DFT results

## Dy3GaO6 (#36), wavelength: 213, thickness: 1200, diameter: 40, bias: 3, gap: G0W0, bands: semilocal
a photodiode's simulation (drift-diffusion, with G0W0's gap and AMSET on r²SCAN's bands) results
remark: for evenly absorbed light, since the calculation absorbs none
photodiode bandwidth: 2.53 GHz
saturation current density: 1162.9 A/cm²

## zinc blende ZnSe
a photodiode's simulation (drift-diffusion, with HSE06's gap and AMSET on r²SCAN's bands) results
photodiode bandwidth: 15.13 GHz
bandwidth-efficiency product: 15.13 GHz
saturation current density: 734.4 A/cm²
quantum efficiency at 355 nm: 100 %

## CdBeSe2 (#33)
a photodiode's simulation (drift-diffusion, with HSE06's gap and AMSET on r²SCAN's bands) results
remark: for evenly absorbed light, since the calculation absorbs none
photodiode bandwidth: 18.65 GHz
saturation current density: 4619.5 A/cm²

## NaInP2Se6 (#163), wavelength: 213, thickness: 1000, diameter: 30, bias: 2, gap: HSE06, bands: semilocal
a photodiode's simulation (drift-diffusion, with HSE06's gap and AMSET on r²SCAN's bands) results
photodiode bandwidth: 9.06 GHz
quantum efficiency at 213 nm: 100 %
bandwidth-efficiency product: 9.06 GHz
saturation current density: 612.7 A/cm²

## Bi3SbTe6 (#11)
a photodiode's simulation (drift-diffusion, with HSE06's gap and AMSET on r²SCAN's bands) results
photodiode bandwidth: 5.69 GHz
bandwidth-efficiency product: 5.69 GHz
saturation current density: 1615.1 A/cm²

## AgPtO2 (#10)
a photodiode's simulation (drift-diffusion, with HSE06's gap and AMSET on r²SCAN's bands) results
photodiode bandwidth: 1.26 GHz
bandwidth-efficiency product: 1.26 GHz
saturation current density: 73.8 A/cm²
quantum efficiency at 193 nm: 100 %

## NaInSe2 (#166)
a photodiode's simulation (drift-diffusion, with HSE06's gap and carriers and r²SCAN+rVV10's spectrum) results
remark: for evenly absorbed light, since the calculation absorbs none
photodiode bandwidth: 6.12 GHz
saturation current density: 2957.1 A/cm²

## Ba3OTe2 (#129), wavelength: 248, thickness: 2000, diameter: 80, bias: 5, gap: HSE06, bands: semilocal
a photodiode's simulation (drift-diffusion, with HSE06's gap and AMSET on r²SCAN's bands) results
photodiode bandwidth: 0.98 GHz
quantum efficiency at 248 nm: 100 %
bandwidth-efficiency product: 0.98 GHz
saturation current density: 64.2 A/cm²

## ordered GaSe0.75S0.25 (#186)
a photodiode's simulation (drift-diffusion, with HSE06's gap and AMSET on r²SCAN's bands) results
photodiode bandwidth: 24.25 GHz
bandwidth-efficiency product: 12.73 GHz
saturation current density: 5349.5 A/cm²

## Hf3GeO8 (#121)
a photodiode's simulation (drift-diffusion, with HSE06's gap and AMSET on r²SCAN's bands) results
remark: for evenly absorbed light, since the calculation absorbs none
photodiode bandwidth: 0.50 GHz
saturation current density: 318.7 A/cm²

## Ba3Sb2S7 (#15)
a photodiode's simulation (drift-diffusion, with HSE06's gap and AMSET on r²SCAN's bands) results
photodiode bandwidth: 0.28 GHz
bandwidth-efficiency product: 0.28 GHz
saturation current density: 17.9 A/cm²
quantum efficiency at 355 nm: 100 %

## beta-hafnium molybdate (#15)
a photodiode's simulation (drift-diffusion, with HSE06's gap and AMSET on r²SCAN's bands) results
photodiode bandwidth: 0.94 GHz
bandwidth-efficiency product: 0.94 GHz
saturation current density: 101.3 A/cm²
quantum efficiency at 248 nm: 100 %